Simulation summary

Task: estimate the transition-state theory on rev-vdW-DF2//r2SCAN+rVV10 result for HfCl4 adsorbed on a full inhibitor layer of pentanenitrile (bound by BuCN → C5H8N* + ½ H2; 2.5 per nm²) on pristine Ru(0001) (1.57 nm² surface unit cell) (remark: not checked against measurements; the inhibitors move aside, over an unknown barrier; with estimated vibrations).
Answer: Arrhenius activation energy for molecular desorption (250 °C) 1.86 eV, decadic logarithm of the molecular desorption rate constant in s⁻¹ at 150 °C -4.5, decadic logarithm of the molecular desorption rate constant in s⁻¹ at 250 °C -0.3 and decadic logarithm of the molecular desorption rate constant in s⁻¹ at 350 °C 2.6

Task: estimate the HSE result for F_i in an m-HfO2(001) stack with Ti3AlC(001) electrodes on both sides (at a depth of 4.1 Å into the electrode from interface 1, 7.5×10¹³ cm⁻²) (remark: one site in one model; run without spin).
Answer: net atomic charge of F from Bader analysis -1.02 e

Task: estimate the ωB97M-V//ωB97X-D3(BJ) result for the gas-phase dissociative electron attachment e⁻ + CH2=CMeCOOMe → CH3OCO + CH3CCH2⁻ (parent molecule: methyl methacrylate) (remark: not checked against measurements).
Answer: thermochemical onset at 0 K 3.73 eV

Q: What does DD-PBE0 give for F interstitial in 3:1:2 (In:Ga:Zn) amorphous In-Ga-Zn oxide (site of a threefold-coordinated fluoride anion at charge -1, F–In distances of 2.26, 2.27 and 2.48 Å, Fermi energy at the conduction band edge, with respect to ½F2) (remark: a learned potential made the glass; not checked against measurements; one site in one model; includes a lasting rearrangement of the glass)?
A: The defect formation energy E^f[X^q] for q = -1 is -3.05 eV.

Task: estimate the CCSD(T)//ωB97X-D3(BJ) result for the gas-phase dissociative electron attachment e⁻ + AlHCl2 → AlCl2 + H⁻ (remark: not checked against measurements).
Answer: thermochemical onset at 0 K 2.87 eV

Q: What does r²SCAN give for an O atom (bonded to 2 In and 2 Zn; 2.68 Å from the defect) at interstitial H (charge -1; as H on metal; nearest metals Zn at 1.7 Å, In at 1.9 Å, Zn at 2.9 Å, In at 2.9 Å and In at 3.4 Å) in amorphous InGaZnO4 of low density (5.53 g/cm³) (remark: not checked against measurements; a learned potential made the glass; usually not the lowest form at this charge; without the cell's charged background, about 0.2 eV higher per unit of positive charge; with the core hole its sign may differ)?
A: The initial-state O 1s core-level shift (CLS) from the mean O binding energy in the defect-free film is 0.03 eV and the O 1s BE shift (initial state only, same atom, defective minus pristine) is -0.34 eV.

Q: What does RPBE-D3//r2SCAN+rVV10 give for CNMe adsorbed on hydroxylated α-Al2O3(0001), with 15.3 bridging OH per nm² (molecular adsorption, coverage 0.73 nm⁻²) (remark: not checked against measurements)?
A: The adsorption energy, negative when adsorption is favourable is -0.44 eV.

Q: What does r2SCAN+rVV10 give for the etch step (*Si)3Si(OH) + HF(g) → (*Si)3SiF + H2O(g) (HF replacing OH) on Si(111), with one OH on each top Si atom (surface unit cell of 1.15 nm²)?
A: The Si-F separation at the saddle point (bond formed in the reaction) is 2.23 Å, the O-H separation at the saddle point (bond formed in the reaction) is 0.99 Å, the F-H separation at the saddle point (bond broken in the reaction) is 1.68 Å, the Si-O separation at the saddle point (bond broken in the reaction) is 1.83 Å and the lower bound on the magnitude of the transition-state imaginary frequency is 223 cm-1.

Q: What does detailed balance with unit sticking on r2SCAN+rVV10//rev-vdW-DF2 give for SiH2F2 adsorbed on Si-terminated ZrSi2(021) (axes c < a < b) (remark: the same calculation in rev-vdW-DF2 missed its lab check on binding energies)?
A: The common logarithm of the desorption rate coefficient k_des in s⁻¹ at 200 °C is 12.4, the common logarithm of the desorption rate coefficient k_des in s⁻¹ at 300 °C is 13.0 and the common logarithm of the desorption rate coefficient k_des in s⁻¹ at 400 °C is 13.3.

Task: estimate the HSE06 (relaxed in HSE06) result for F on O's site in amorphous In-Ga-Zn oxide (In:Ga:Zn = 5:1:6) (at an O site originally bonded to Zn at 1.97 Å, In at 2.05 Å, In at 2.12 Å, Zn at 2.33 Å) (remark: a learned potential made the glass; not checked against measurements; one site in one model; includes a lasting rearrangement of the glass).
Answer: (+/−) defect level below the bottom of the conduction band -1.26 eV

Task: estimate the r²SCAN result for diffusion of the interstitial C along the Σ5 (310)[001] symmetric tilt grain boundary in CsCl-type RuAl (remark: not checked against measurements).
Answer: migration activation energy Ea,m parallel to [001] 0.52 eV, migration activation energy Ea,m parallel to [1-30] 2.20 eV, lowest-direction migration energy relative to bulk -1.20 eV and migration barrier in the easiest direction minus the bulk's, plus the segregation energy -2.02 eV

Q: What does PBE0-D3(BJ) give for the gas-phase reaction P(SiH3)Cl2 → PCl2 + SiH3?
A: The P-Si bond length to the leaving ligand in the reactant is 2.280 Å, the total Wiberg-Mayer bond index to the leaving ligand is 0.95, the inverse compliance constant of the breaking bond is 175 N/m, the net charge on the dissociating ligand in the undissociated reactant from Bader analysis is 0.60 e and the unrelaxed electronic dissociation energy is 255 kJ mol⁻¹.

Task: estimate the HSE06+rVV10 on r2SCAN+rVV10 geometries result for V (single atom) / pristine free-standing graphene (remark: the same calculation in r2SCAN+rVV10 missed its lab check).
Answer: E_ads at the most favorable site, referenced to the isolated atom, positive for binding 0.76 eV and relative energy of the permeation transition state (reference: isolated atom) 6.55 eV

Task: estimate the LDA result for wurtzite GaN with Mg on 16.7% of the cation sites and Ta on 8.33% of the cation sites (stress-free, one quasi-random Ga36Mg8Ta4N48 cell) (remark: not checked against measurements).
Answer: electromechanical coupling coefficient k_t² 3.8 %

Q: What does r²SCAN give for Si3Ge (P-4m2) with P on 0.694% of the Si sites (2.5×10²⁰ cm⁻³) (ordered alloy, periodic array of neutral dopants, site beside 4 Si, at the undoped r2SCAN lattice, site symmetry -42m, no spin-orbit coupling) (remark: the same calculation in HSE06 missed its lab check; another form is close in energy, and other methods may prefer it)?
A: The optical effective mass m*_opt from rigidly filling the undoped host's conduction band with as many electrons is 0.435 mₑ and the unscreened plasmon energy of the undoped host at matched electron density in the rigid-band approximation (RBA) is 0.892 eV.

Task: estimate the GGA-PBEsol result for polar orthorhombic (Pca21) HfO2 with Ce on 6.25% of the cation sites ((001) film at -1% biaxial strain, one quasi-random Hf30Ce2O64 cell, lowest unconstrained path found for polarization reversal in 32 formula units) (remark: not checked against measurements).
Answer: ferroelectric switching barrier 36.4 meV per formula unit

Q: What does harmonic transition-state theory on rev-vdW-DF2 give for the surface dissociation step CH3OH* + * → CH2OH* + H* on Co/Si-terminated CoSi(100) (remark: this method missed its lab check on barriers)?
A: The 200 °C forward rate constant, log10(k/s⁻¹) is 4.1, the 300 °C forward rate constant, log10(k/s⁻¹) is 5.6, the 400 °C forward rate constant, log10(k/s⁻¹) is 6.7, the log₁₀(k_−1/s⁻¹), reverse step, per site with θ = 1 for each reacting adsorbate, T = 300 °C is 9.1 and the common logarithm of the reaction probability per molecule striking the surface from the gas at 300 °C is -3.9.

Task: estimate the r2SCAN ΔSCF on r2SCAN+rVV10 geometries result for a B atom (bonded to 4 H and B; 2.5 Å above the adsorbate-free surface's top heavy atom) of intact adsorbed B2H6 on Mo(110)-(2×1) with 0.5 ML of O in threefold hollow sites (surface coverage 0.89 nm⁻²) (remark: not checked against measurements; at best metastable, as a reacted form is lower).
Answer: binding-energy shift ΔEB of the B 1s level from that of B bound to 4 H and one B in gaseous B2H6 after addition of the adsorbate-free surface's work function φ -1.82 eV, B 1s core-level shift in the initial-state approximation (referenced to B bonded to 4 H and B in gas-phase B2H6, with the pre-adsorption work function added) 0.91 eV and final-state relaxation component of the B 1s chemical shift referenced to B bonded to 4 H and B in the free B2H6 molecule after adding the work function of the surface without the adsorbate -2.73 eV

Q: What does r2SCAN+rVV10 give for the reaction OH* + CF3COOH → O2CCF3* + H2O (surface group's replacement) on OH-terminated amorphous SiO2 (4.1 OH/nm²) (surface cell area 1.45 nm²) (remark: one patch of a glass that a learned potential made)?
A: The ZPE correction to the activation barrier, relative to the adsorbed state is -0.02 eV, the zero-point vibrational energy (ZPVE) correction to the TS energy, relative to the separated reactants is 0.01 eV, the zero-point correction to E_ads before reaction is 0.04 eV and the zero-point vibrational energy (ZPVE) correction to the reaction energy between separated reactants and separated products is -0.07 eV.

Task: estimate the HSE result for the F_O–Vac_Ge center in alpha-quartz germanium dioxide (P3_121, trigonal) (most stable configuration of each charge state) (remark: the supercell may bias an open shell's anisotropy; not checked against measurements).
Answer: rate of change of formation energy with (001) in-plane biaxial tensile strain at charge 0 79 meV/%, minimum ∂E_form/∂ε over orientations, uniaxial tension along [100] with lateral relaxation, charge state 0 -19 meV/% and strain derivative of the defect formation energy for uniaxial stress along [100] (tensile strain positive), charge state 0, maximum over defect orientations 124 meV/%

Q: What does LDA give for anatase-type TiO2 doped with 1 Ti-site Sc and 1 O-site F per 8 formula units (lowest arrangement found, stress-free, space group Cmm2, the ideal anatase cell's axes a ≤ b, single domain at 0 K and fixed strain) (remark: the same calculation in r2SCAN+rVV10 missed its lab check)?
A: The relative permittivity εr in the b direction from the D–E chord between ±1 MV/cm is 56.7, the induced dielectric polarization P_ind (E ∥ b, 1 MV/cm) is 4.93 μC/cm2 and the b-axis energy storage density (ESD) at 1 MV/cm is 2.45 J/cm³.

Task: estimate the r²SCAN result for a K_Zr center in ferroelectric orthorhombic zirconia (remark: this charge state isn't settled).
Answer: minimum K–O interatomic distance in charge state -2 2.30 Å and off-centre displacement of the K atom at charge -2 0.16 Å

Task: estimate the harmonic transition-state theory on rev-vdW-DF2 result for the reaction Ta((CH3)3CN)(N(CH3)2)3(NH3)* → Ta((CH3)3CN)(N(CH3)2)3(NH2)* + H* on N-terminated ε-TaN(10-11) (remark: this method missed its lab check on barriers; further bonds break past the saddle).
Answer: 200 °C forward rate constant, log10(k/s⁻¹) 10.6, 300 °C forward rate constant, log10(k/s⁻¹) 11.1, 400 °C forward rate constant, log10(k/s⁻¹) 11.4 and log₁₀(k_−1/s⁻¹), reverse step, per site with θ = 1 for each reacting adsorbate, T = 300 °C -5.6

Q: What does ωB97X-D3(BJ) give for gaseous CoCl2(NHMe2)⁻ (triplet, in loosely held pieces, anion of: dichloro(dimethylamine)cobalt)?
A: The shortest Co–Cl interatomic distance is 2.175 Å and the Co–N distance is 3.653 Å.

Q: What does r2SCAN+rVV10 give for rock-salt Al0.67Sc0.33N doped with 4.17 at.% In (cation basis) (zero external stress, random alloy modelled by one Al30Sc16In2N48 SQS)?
A: The V/N_cation is 19.08 Å3.

Task: estimate the HISS result for a substitutional fluorine impurity (F_O) in an amorphous oxide of Ga and Zn in the atomic ratio 2:1 (in place of an O atom that had three Ga nearest neighbors at 1.86, 1.92 and 2.02 Å) (remark: a learned potential made the glass; not checked against measurements; one site in one model).
Answer: (+/−) defect level below the bottom of the conduction band 0.29 eV

Q: What does HSE give for wurtzite AlN co-doped with Zn (12.5% of cation sites) and Mo (4.17% of cation sites) (0 GPa, Al40Zn6Mo2N48 quasirandom supercell, single configuration, one polar domain) (remark: the same calculation in r2SCAN+rVV10 missed its lab check)?
A: The 33 component of the piezoelectric strain tensor d is 6.5 pm/V, the 31 component of the piezoelectric strain tensor d is -2.5 pm/V, the 15 component of the piezoelectric strain tensor d is -2.6 pm/V and the d33,f of a substrate-clamped film along the c axis is 4.78 pm/V.

Q: What does CCSD(T)//ωB97X-D3(BJ) give for the gas-phase ligand exchange SiH3N(CH3)2 + AlH(CH3)2 → SiH4 + Al(N(CH3)2)(CH3)2 (remark: not checked against measurements)?
A: The enthalpy change from reactants to products at 298 K is -55.1 kJ mol⁻¹.

Task: estimate the HSE result for (Mn_MoV_Te) pair in suspended monolayer 2H-MoTe2 (remark: such values missed their lab check).
Answer: (+/0) defect level above the top of the valence band 0.15 eV, donor ionization energy (+/0) 1.42 eV, CTL (+1/0) w.r.t. vacuum -5.06 eV, acceptor ionization energy (0/−) 0.77 eV, (0/−) defect level below the bottom of the conduction band 0.80 eV and CTL (0/-1) w.r.t. vacuum -4.45 eV

Q: What does r2SCAN on r2SCAN+rVV10 geometries give for Ta-substituted 2H-MoS2 (P63/mmc, 12.5% of the Mo sublattice, 2.3×10²¹ dopants/cm³) (layered bulk crystal, periodically repeated neutral dopants, lattice parameters fixed at the undoped r2SCAN+rVV10 values) (remark: not checked against measurements)?
A: The Δ(E_VBM − EF) on switching on spin-orbit coupling for the pristine host in the rigid-band approximation (RBA) at the same p-type carrier density is -0.013 eV.

Task: estimate the r2SCAN with half a core hole result for an O atom (neighbours Zn at 1.91 Å (which has 3 O), Ga at 1.93 Å (4 O), Zn at 1.99 Å (4 O), Zn at 2.17 Å (4 O); 2.67 Å from the defect) at an O vacancy (charge 0; the missing O was bonded to 1 Ga and 3 Zn; nearest metals Zn at 1.5 Å, Ga at 1.5 Å, Zn at 2.0 Å, Zn at 2.3 Å and Zn at 3.4 Å) in amorphous In-Ga-Zn oxide (In:Ga:Zn = 1:3:6) (1 eV broadening, energy scale calibrated to ZnO's measured peak) (remark: such values missed their lab check; a learned potential made the glass).
Answer: location of the 5th of 5 maxima in the O K-edge absorption cross-section 541.1 eV

Task: estimate the ωB97X-D3(BJ) result for gaseous Zn(NCO)2⁻ (doublet, anion of: bis(isocyanato)zinc).
Answer: centre-to-ligand Zn–N distance 1.954 Å and θ(N–Zn–N) 114 degrees